DFT results

At the HSE06 level, the (110) surface of Sr2ScGaO5 in Ima2 (ending in half a plane of Sc over SrO, from the bulk band edges) shows an electron affinity χ of -0.14 eV.

According to r²SCAN+U, a MnFeF5(10-2) slab in C2/c (terminated by F over MnFeF3, from the bulk band edges) has an electron affinity χ of 4.76 eV.

At the HSE06 level, a Ba2Ca(HPO4)2(H2PO4)2(011) slab in P2_1/c (terminated by H (out of BaHO2) over BaO2 (out of BaHO2) and HO, from the bulk band edges) shows an electron affinity χ of 0.08 eV.

At the r²SCAN level, an ordered Hf0.5Zr0.5O2(010) slab in Cmmm (terminated by O over HfZrO2, from the bulk band edges) shows an electron affinity χ of 3.54 eV.

According to HSE06, an orthorhombic LaTaO4(010) slab (terminated by O over La, from the bulk band edges) has an electron affinity χ of 2.25 eV.

At the r²SCAN level, a Bi2W2O9(010) slab in Pbcn (terminated by 2 O over 4 O, from the bulk band edges) shows an electron affinity χ of 4.70 eV.

According to r²SCAN+rVV10, the (11-26) surface of BiGeTe3 in P-31m (ending in Te (out of BiGeTe3) over Ge0.5Te1.5 (out of BiGeTe3), BiGe0.5Te1.5 (out of BiGeTe3), BiGeTe2 (out of BiGeTe3) and BiGeTe3, from the bulk band edges) has an electron affinity χ of 4.48 eV.

According to HSE06, a FeO(11-1) slab in C2/c (terminated by O over 2 Fe, from the bulk band edges) has an electron affinity χ of 3.69 eV.